According to HSE06, the Be<sub>Si</sub>–P<sub>C</sub> pair in 4H-silicon carbide (4H polytype, charge 0, spin 1/2, on the hexagonal site of Si and the quasi-cubic site of C, about C1 symmetry, nucleus: C with 4 Si at 1.88 to 1.90 Å, 3.27 Å from the atom with the most spin) has an isotropic ¹³C hyperfine coupling a of 6.03 MHz, an axial ¹³C hyperfine coupling b (A∥ = a + 2b) of 3.95 MHz, a net spin on the atom (in its Voronoi cell) of 0.035 electrons, a net s spin on the atom (in its PAW sphere) of 0.002 electrons and a net p spin on the atom (in its PAW sphere) of 0.021 electrons.
At the PBEsol on HSE06 geometries level, the point defect Co<sub>C</sub> in cubic diamond (carbon) (charge 0, spin 1/2, about C2v symmetry, nucleus: C with 3 C at 1.51 to 1.52 Å and 1 Co at 1.75 Å, 1.75 Å from the atom with the most spin, mean of 2 alike) shows an isotropic ¹³C hyperfine coupling a of -9.51 MHz, an axial ¹³C hyperfine coupling b (A∥ = a + 2b) of -0.17 MHz and a net spin on the atom (in its Voronoi cell) of 0.002 electrons.